Calculated properties

[MACE-MPA-0 (machine-learned potential)] B2 IrAl, at 8 GPa (remark: without LO-TO splitting): top zone-centre optical mode = 283 cm⁻¹
[SevenNet-0 (machine-learned potential)] YCu3B2 (P6/mmm, #191) (remark: without LO-TO splitting): top zone-centre optical mode = 532 cm⁻¹
[DFT (r2SCAN)] CsRbRhCl4Br2 (I-4m2, #119) (remark: without LO-TO splitting): top zone-centre optical mode = 312 cm⁻¹
[DFT (r2SCAN)] PbOsF6 (R-3m, #166) (remark: without LO-TO splitting): top zone-centre optical mode = 630 cm⁻¹
[MACE-MPA-0 (machine-learned potential)] Ba2ScBiSn2O9 (Cmmm, #65) (remark: without LO-TO splitting): top zone-centre optical mode = 707 cm⁻¹
[AM05] K2CdSnBr6 (R3) (remark: without LO-TO splitting): top zone-centre optical mode = 152 cm⁻¹
[DFT (r2SCAN)] Co2PtPd (P4/nmm) (remark: without LO-TO splitting): top zone-centre optical mode = 259 cm⁻¹
[PBEsol+D3(BJ)] XeF4 (I4/m), at 2 GPa (remark: without LO-TO splitting): top zone-centre optical mode = 528 cm⁻¹
[PET-MAD-S 1.6 (machine-learned potential)] RbCaClBr2 (Cmcm, #63) (remark: without LO-TO splitting): top zone-centre optical mode = 238 cm⁻¹
[PET-OMat-S (machine-learned potential)] Ni4Co4Si3Ge (Pm, #6) (remark: without LO-TO splitting): top zone-centre optical mode = 390 cm⁻¹
[MACE-MPA-0 (machine-learned potential)] CoPtNi4 (C2/m) (remark: without LO-TO splitting): top zone-centre optical mode = 244 cm⁻¹
[SevenNet-0 (machine-learned potential)] TlCdCrI6 (P312, #149) (remark: without LO-TO splitting): top zone-centre optical mode = 163 cm⁻¹
[SevenNet-l3i5 (machine-learned potential)] TlZn2I5 (C2) (remark: without LO-TO splitting): top zone-centre optical mode = 187 cm⁻¹
[PET-OMat-S (machine-learned potential)] MoAl8 (I4/mmm, #139) (remark: without LO-TO splitting): top zone-centre optical mode = 326 cm⁻¹
[PET-OMat-S+D3(BJ) (machine-learned potential)] Cd5Hg3S8 (P3m1, #156) (remark: without LO-TO splitting): top zone-centre optical mode = 293 cm⁻¹
[PET-OMAD-S+D3(BJ) (machine-learned potential)] C14H9I (Pnma, #62), at 1.5 GPa (remark: without LO-TO splitting): top zone-centre optical mode = 3101 cm⁻¹